First-principles data

formula; case; method; remark; log10 of the net rate per site in s⁻¹, ignoring competing reactions (150 °C)
amorphous HfO2 surface bearing 6.7 OH groups per nm²; "reaction O-H* + Hf(NMe2)4 → O-Hf(NMe2)3* + HNMe2 (Hf(NMe2)4 = tetrakis(dimethylamido)hafnium) at a full inhibitor layer of 1,2,4-triazole (bound by triazole + OH* → C2H2N3* + H2O; 4.2 per nm²), less one molecule per cell,, 10 Pa gas pressure, 1.19 nm² cell"; transition-state theory on optB88-vdW//r2SCAN+rVV10; "not checked against measurements; one patch of a glass that a learned potential made; the top may be a constrained point on the way into the layer; with estimated vibrations"; -0.3